MS0 run on tetragonal Hf1 Mg1 Sc1 [#107] finished: density of states within about 0.2 eV of the Fermi level = 0.700 states/eV per atom, mean Fermi velocity = 2.995 10⁵ m/s
DFT (LDA) run on trigonal Co1 Pd2 Si4 Ti2 [#164], -0.8% uniaxial strain along [11-20] finished: density of states within about 0.2 eV of the Fermi level = 0.573 states/eV per atom, energy relative to the unstrained cell = 0.460 meV/atom, uniaxial stress, positive in tension = -1.179 GPa
DFT-PBEsol run on VCo2Si3 [R3m], +1% uniaxial strain along [0001] finished: density of states within about 0.2 eV of the Fermi level = 0.425 states/eV per atom, energy relative to the unstrained cell = 0.967 meV/atom, uniaxial stress, positive in tension = 2.640 GPa
DFT-PBEsol run on orthorhombic Fe5 Ir1 [#65], at 5 GPa finished: density of states within about 0.2 eV of the Fermi level = 0.960 states/eV per atom, spin polarisation near the Fermi level = 20.30 %, largest spin moment on one atom = 2.429 μB
DFT-r2SCAN run on cubic Al1 Mo1 Ni1 Ta1 [#216], +1.5% uniaxial strain along [001], other dimensions held finished: density of states within about 0.2 eV of the Fermi level = 0.354 states/eV per atom, mean Fermi velocity = 2.150 10⁵ m/s, energy relative to the unstrained cell = 2.900 meV/atom, uniaxial stress, positive in tension = 4.334 GPa
vdW-DF-cx run on orthorhombic Cu1 Sr1 Te2 [#63] finished: density of states within about 0.2 eV of the Fermi level = 0.153 states/eV per atom
DFT-PBEsol run on tetragonal Ge4 Ni3 Sn1 Y2 [#115], on the lattice of Y2Ni3AlGe4 finished: density of states within about 0.2 eV of the Fermi level = 0.311 states/eV per atom
TPSS run on NiReS4 [Cmmm] finished: density of states within about 0.2 eV of the Fermi level = 0.698 states/eV per atom
DFT-PBEsol run on orthorhombic C2 N1 Ti3 [#71], at 3 GPa finished: density of states within about 0.2 eV of the Fermi level = 0.259 states/eV per atom
TM run on trigonal ordered TiS1.5Te0.5 [#156] finished: density of states within about 0.2 eV of the Fermi level = 0.350 states/eV per atom
r2SCAN+D3(BJ)-ATM+SOC run on tetragonal NbGe2 (niobium digermanide) [#139], +0.75% biaxial strain in the (001) plane finished: density of states within about 0.2 eV of the Fermi level = 0.296 states/eV per atom, mean Fermi velocity = 7.328 10⁵ m/s, energy relative to the unstrained cell = 1.873 meV/atom, mean in-plane stress, positive in tension = 2.500 GPa
MS1 run on tetragonal Mn4 Ni1 Ta5 [#123] finished: density of states within about 0.2 eV of the Fermi level = 0.602 states/eV per atom
DFT-HSE06 run on monoclinic Ga3 Te4 [#12] finished: density of states within about 0.2 eV of the Fermi level = 0.177 states/eV per atom
DFT-HSE06 run on monoclinic Ag5 Lu1 [#12] finished: density of states within about 0.2 eV of the Fermi level = 0.337 states/eV per atom, shear modulus (Hill average) = 23.50 GPa, Young's modulus (Hill average) = 64.21 GPa, Poisson's ratio (Hill average) = 0.366, longitudinal speed of sound in a polycrystal = 3.285 km/s, transverse speed of sound in a polycrystal = 1.510 km/s
SCAN run on GeSn6C [R3m], at 8 GPa finished: density of states within about 0.2 eV of the Fermi level = 0.303 states/eV per atom
DFT-r2SCAN run on tetragonal Co1 Fe3 Mn3 Pt1 [#99], +0.75% biaxial strain in the (001) plane finished: density of states within about 0.2 eV of the Fermi level = 0.921 states/eV per atom, spin polarisation near the Fermi level = 1.19 %, largest spin moment on one atom = 3.077 μB